First-principles data

optB88-vdW on rev-vdW-DF2 geometries predicts that an ordered monolayer of the thiol C4H10S (R-SH → RS* + H*, R = butyl, H* on a surface anion) on bare tetragonal SrTiO3(001), TiO2-ended (3.3 molecules/nm², 1 per cell) (remark: this kind of calculation missed its lab check; such changes were mostly too negative) has a change in work function on coating (the step in the vacuum level, with no band bending) of 0.27 eV. optB88-vdW on rev-vdW-DF2 geometries gives an ordered monolayer of the carboxylic acid C7HF5O2 (R-COOH → RCOO* + ½ H2, R = pentafluorophenyl) on adsorbate-free Ni(111) surface (3.21 molecules/nm², 2 per cell) (remark: this kind of calculation missed its lab check; such changes were mostly too negative; noisy by about 0.05 eV) a change in work function on coating of 0.13 eV. r2SCAN+rVV10 on rev-vdW-DF2 geometries gives an ordered monolayer of the carboxylic acid C12H25NO2 (R-COOH → RCOO* + H*, R = 11-aminoundecyl, H* on a surface anion) on TiO₂ (anatase, (101) surface, no adsorbates) (3.45 molecules/nm², 2 per cell) (remark: this kind of calculation missed its lab check; such changes were mostly too negative) a change in work function on coating (the step in the vacuum level, with no band bending) of -1.07 eV. BEEF-vdW on rev-vdW-DF2 geometries gives an ordered monolayer of the carboxylic acid C12H22O2 (R-COOH → RCOO* + ½ H2, R = undec-10-enyl) on bare Au(111) (3.92 molecules per nm², 2 per cell) (remark: this kind of calculation missed its lab check; such changes were mostly too negative; without the herringbone reconstruction) a change in work function on coating of -0.35 eV.